PBE0-D3(BJ)//ωB97X-D3(BJ) gives the exit-channel complex of the gas-phase ZrHF$_3$ + SiH$_4$ → ZrH$_2$F$_2$ + SiH$_3$F ligand exchange (singlet state) (remark: not checked against measurements) an enthalpy minus the summed enthalpies of the isolated reactants, all at 298 K of 74.3 kJ mol⁻¹.
r2SCAN-D4//ωB97X-D3(BJ) gives the product complex of the gas-phase abstraction Mo((CH3)3CN)2Cl2 + H → Mo((CH3)3CN)2Cl + HCl (spin multiplicity 2) (remark: not checked against measurements) an enthalpy minus the summed enthalpies of the isolated reactants, all at 298 K of -38.2 kJ mol⁻¹.
r2SCAN-D4//ωB97X-D3(BJ) gives the reactant complex of the gas-phase reaction CoCp(CO)2 + Si(OCH3)(OSiH3)3 → Co(CH3O)(CO)2 + Si(OSiH3)3(cyclo[CHCHCHCHCH]) (singlet; second reactant: a molecular model of a methoxy group; surface modeled: silica) (remark: not checked against measurements) an enthalpy minus the summed enthalpies of the isolated reactants, all at 298 K of -23.1 kJ mol⁻¹.
r2SCAN-D4//ωB97X-D3(BJ) predicts that the exit-channel complex of the gas-phase Hf(CH$_3$)F$_3$ + Al(CH$_3$)$_3$ → Hf(CH$_3$)$_2$F$_2$ + Al(CH$_3$)$_2$F ligand exchange (singlet state) (remark: not checked against measurements) has an enthalpy minus the summed enthalpies of the isolated reactants, all at 298 K of -125.9 kJ mol⁻¹.
r2SCAN-D4//ωB97X-D3(BJ) gives the entrance-channel complex of the gas-phase BCl$_3$ + CH$_3$CH$_2$OH → BCl$_2$OCH$_2$CH$_3$ + HCl protolysis (singlet state) (remark: not checked against measurements) an enthalpy minus the summed enthalpies of the isolated reactants, all at 298 K of -51.9 kJ mol⁻¹.
ωB97M-V//ωB97X-D3(BJ) gives the reactant-side complex (gas-phase ligand exchange, WBr5 + SiH3N(CH3)2 → W(N(CH3)2)Br4 + SiH3Br) (doublet state) (remark: not checked against measurements; strong spin-orbit coupling is left out) an enthalpy minus the summed enthalpies of the isolated reactants, all at 298 K of -69.7 kJ mol⁻¹.
PBE0-D3(BJ)//ωB97X-D3(BJ) predicts that an intermediate in the gas-phase formation of WBr4Cl and BBrCl2 from WBr5 and BCl3 via ligand exchange (doublet, with both the old and the new bonds) (remark: not checked against measurements; strong spin-orbit coupling is left out) has an enthalpy minus the summed enthalpies of the isolated reactants, all at 298 K of -6.6 kJ mol⁻¹.
r2SCAN-D4//ωB97X-D3(BJ) gives the product complex of the gas-phase protolysis Rh(MeCp)(chd) + HBr → Rh(chd)Br + MeCpH (singlet; MeCpH: 1-methylcyclopentadiene, chd: 1,3-cyclohexadiene) (remark: not checked against measurements) an enthalpy minus the summed enthalpies of the isolated reactants, all at 298 K of -46.6 kJ mol⁻¹.
r2SCAN-D4//ωB97X-D3(BJ) (ωB97X-V for some structures) predicts that the product complex of the gas-phase ligand exchange MoO2(C2H5)Br + Zn(C2H5)2 → MoO2(C2H5)2 + Zn(C2H5)Br (singlet) (remark: not checked against measurements) has an enthalpy minus the summed enthalpies of the isolated reactants, all at 298 K of -107.7 kJ mol⁻¹.
PBE0-D3(BJ)//ωB97X-D3(BJ) gives the exit-channel complex of the gas-phase WO$_2$(CH$_3$)Cl + Al(CH$_3$)$_3$ → WO$_2$(CH$_3$)$_2$ + Al(CH$_3$)$_2$Cl ligand exchange (singlet state) (remark: not checked against measurements) an enthalpy minus the summed enthalpies of the isolated reactants, all at 298 K of -170.0 kJ mol⁻¹.
PBE0-D3(BJ)//ωB97X-D3(BJ) gives the reactant complex of the gas-phase oxidative addition RhCp + SiHCl3 → RhH(SiCl3)Cp (triplet electronic state) (remark: not checked against measurements) an enthalpy minus the summed enthalpies of the isolated reactants, all at 298 K of -71.3 kJ mol⁻¹.
r2SCAN-D4//ωB97X-D3(BJ) gives the product complex of the gas-phase ligand exchange WO(CH3)3F + Al(CH3)3 → WO(CH3)4 + Al(CH3)2F (singlet) (remark: not checked against measurements) an enthalpy minus the summed enthalpies of the isolated reactants, all at 298 K of -126.2 kJ mol⁻¹.
r2SCAN-D4//ωB97X-D3(BJ) predicts that a reaction intermediate of ZrCl$_4$ + BBr$_3$ → ZrBrCl$_3$ + BBr$_2$Cl (ligand exchange, gas phase) (in the singlet state, with the new bonds and those yet to be cleaved) (remark: not checked against measurements) has an enthalpy minus the summed enthalpies of the isolated reactants, all at 298 K of -10.7 kJ mol⁻¹.
ωB97M-V//ωB97X-D3(BJ) predicts that the reactant complex of the gas-phase abstraction Cu(P(CH3)3)(acac) + O → Cu(P(CH2)(CH3)2)(acac) + OH (triplet; acac: acetylacetonate) (remark: not checked against measurements) has an enthalpy minus the summed enthalpies of the isolated reactants, all at 298 K of -160.3 kJ mol⁻¹.
PBE0-D3(BJ)//ωB97X-D3(BJ) predicts that the exit-channel complex of the gas-phase NbCl$_5$ + In(CH$_3$)$_3$ → Nb(CH$_3$)Cl$_4$ + In(CH$_3$)$_2$Cl ligand exchange (singlet state) (remark: not checked against measurements) has an enthalpy minus the summed enthalpies of the isolated reactants, all at 298 K of -111.1 kJ mol⁻¹.
r2SCAN-D4//ωB97X-D3(BJ) gives the reactant complex of the gas-phase ligand exchange Rh(Me-amd)(CO)2 + Al(CH3)3 → Rh(CH3)(CO)2 + Al(Me-amd)(CH3)2 (singlet; Me-amd: N,N'-dimethylacetamidinate) (remark: not checked against measurements) an enthalpy minus the summed enthalpies of the isolated reactants, all at 298 K of -92.1 kJ mol⁻¹.
PW6B95-D3(BJ)//ωB97X-D3(BJ) predicts that the reactant complex of the gas-phase abstraction SiH(N(CH3)2)3 + OH → SiH(N(CH2)(CH3))(N(CH3)2)2 + H2O (spin multiplicity 2) (remark: not checked against measurements) has an enthalpy minus the summed enthalpies of the isolated reactants, all at 298 K of -35.3 kJ mol⁻¹.
r2SCAN-D4//ωB97X-D3(BJ) gives the entrance-channel complex of the gas-phase AlF$_3$ + CH$_3$CH$_2$OH → Al(CH$_3$CH$_2$O)F$_2$ + HF protolysis (singlet state) (remark: not checked against measurements) an enthalpy minus the summed enthalpies of the isolated reactants, all at 298 K of -151.1 kJ mol⁻¹.
PBE0-D3(BJ)//ωB97X-D3(BJ) predicts that the product complex of the gas-phase ligand exchange TaH2(CH3O)3 + SiH4 → TaH3(CH3O)2 + SiH3OCH3 (singlet) (remark: not checked against measurements) has an enthalpy minus the summed enthalpies of the isolated reactants, all at 298 K of 17.3 kJ mol⁻¹.
r2SCAN-D4//ωB97X-D3(BJ) predicts that the prereaction complex for gas-phase formation of Mo(CH$_2$CHCHCH$_2$)$_2$(C$_2$H$_5$)I from Mo(CH$_2$CHCHCH$_2$)$_2$ and CH$_3$CH$_2$I by oxidative addition (OA) (triplet electronic state) (remark: not checked against measurements) has an enthalpy minus the summed enthalpies of the isolated reactants, all at 298 K of -48.8 kJ mol⁻¹.
PW6B95-D3(BJ)//ωB97X-D3(BJ) predicts that an intermediate of the gas-phase ligand exchange PtH(CH3)(CO)2 + SiH4 → PtH2(CO)2 + SiH3CH3 (singlet, whose only reacting bonds are the old Pt-C and the new Pt-H) (remark: not checked against measurements) has an enthalpy minus the summed enthalpies of the isolated reactants, all at 298 K of 18.1 kJ mol⁻¹.
PBE0-D3(BJ)//ωB97X-D3(BJ) predicts that the reactant complex of the gas-phase ligand exchange Pt(MeCp)(CH3)3 + Al(C2H5)3 → Pt(C2H5)(MeCp)(CH3)2 + Al(C2H5)2(CH3) (singlet state) (remark: not checked against measurements) has an enthalpy minus the summed enthalpies of the isolated reactants, all at 298 K of -16.4 kJ mol⁻¹.
ωB97M-V//ωB97X-D3(BJ) predicts that the exit-channel complex of the gas-phase BH$_2$CH$_3$ + SiH$_4$ → BH$_3$ + SiH$_3$CH$_3$ ligand exchange (singlet state) (remark: not checked against measurements) has an enthalpy minus the summed enthalpies of the isolated reactants, all at 298 K of -33.6 kJ mol⁻¹.
ωB97M-V//ωB97X-D3(BJ) predicts that the prereactive complex in the gas-phase abstraction reaction of Br atoms with Ga(CH$_3$)$_3$ forming Ga(CH$_2$)(CH$_3$)$_2$ and HBr (spin multiplicity 2) (remark: not checked against measurements) has an enthalpy minus the summed enthalpies of the isolated reactants, all at 298 K of -102.3 kJ mol⁻¹.
PW6B95-D3(BJ)//ωB97X-D3(BJ) gives the reactant complex of the gas-phase abstraction Ru(CH2CHCHCH2)(PhEt) + O → Ru(cyclo[C(CHCH3)CHCHCHCHCH])(CH2CHCHCH2) + OH (triplet; PhEt: ethylbenzene) (remark: not checked against measurements) an enthalpy minus the summed enthalpies of the isolated reactants, all at 298 K of -205.8 kJ mol⁻¹.
PW6B95-D3(BJ)//ωB97X-D3(BJ) gives an intermediate of the gas-phase ligand exchange Rh(acac)(cod) + AlI3 → Rh(cod)I + Al(acac)I2 (singlet, with both the old and the new bonds; acac: acetylacetonate, cod: 1,5-cyclooctadiene) (remark: not checked against measurements) an enthalpy minus the summed enthalpies of the isolated reactants, all at 298 K of -151.7 kJ mol⁻¹.
ωB97M-V//ωB97X-D3(BJ) gives the prereaction complex for gas-phase formation of RuH(SH)(CO)$_4$ from Ru(CO)$_4$ and H$_2$S by oxidative addition (OA) (singlet state) (remark: not checked against measurements) an enthalpy minus the summed enthalpies of the isolated reactants, all at 298 K of -68.7 kJ mol⁻¹.
r2SCAN-D4//ωB97X-D3(BJ) predicts that the product complex of the gas-phase protolysis Ir(EtCp)(CO)2 + HI → IrI(CO)2 + EtCpH (singlet; EtCpH: 1-ethylcyclopentadiene) (remark: not checked against measurements) has an enthalpy minus the summed enthalpies of the isolated reactants, all at 298 K of -53.7 kJ mol⁻¹.
PW6B95-D3(BJ)//ωB97X-D3(BJ) gives a reaction intermediate of TaHCl$_4$ + BH$_3$ → TaH$_2$Cl$_3$ + BH$_2$Cl (ligand exchange, gas phase) (in the singlet state, with the new bonds and those yet to be cleaved) (remark: not checked against measurements) an enthalpy minus the summed enthalpies of the isolated reactants, all at 298 K of -92.2 kJ mol⁻¹.
PBE0-D3(BJ)//ωB97X-D3(BJ) gives the entrance-channel complex of the gas-phase Ti(CH$_3$O)F$_3$ + CH$_3$OH → Ti(CH$_3$O)$_2$F$_2$ + HF protolysis (singlet state) (remark: not checked against measurements) an enthalpy minus the summed enthalpies of the isolated reactants, all at 298 K of -45.2 kJ mol⁻¹.
PW6B95-D3(BJ)//ωB97X-D3(BJ) gives the entrance-channel complex of the gas-phase NbCl$_4$F + HF → NbCl$_3$F$_2$ + HCl protolysis (singlet state) (remark: not checked against measurements) an enthalpy minus the summed enthalpies of the isolated reactants, all at 298 K of -24.2 kJ mol⁻¹.
PBE0-D3(BJ)//ωB97X-D3(BJ) gives an intermediate of the gas-phase oxidative addition RuCl2(CO)2 + CH4 → RuH(CH3)Cl2(CO)2 (singlet, with both the old and the new bonds) (remark: not checked against measurements) an enthalpy minus the summed enthalpies of the isolated reactants, all at 298 K of -20.6 kJ mol⁻¹.